ZnMnO3 in R-3; r2SCAN+U; stiffness matrix element C15 -9.4 GPa
Ti4VPd in C2/m; DFT (r2SCAN); B0 133 GPa